DFT results

* YBiCr2O6 [R3]: PET-OMat-S (machine-learned potential) average volume per atom 12.9 Å^3/atom